Computed values

Task: estimate the DD-PBE0 on HSE06 geometries result for carbon substituting for oxygen adjacent to scandium substituting for hafnium in baddeleyite-type hafnia (charge +1, spin 1, on the O site with 3 Hf at a mean 2.08 Å, about C1 symmetry, nucleus: O with 3 Hf at 2.05 to 2.12 Å, 2.74 Å from the atom with the most spin) (remark: the ground state is unsure).
Answer: ¹⁷O A_iso -7.63 MHz, ¹⁷O anisotropic HFCC A_aniso (A∥ = A_iso + 2A_aniso) -3.90 MHz and net spin within the atom's Voronoi cell 0.051 electrons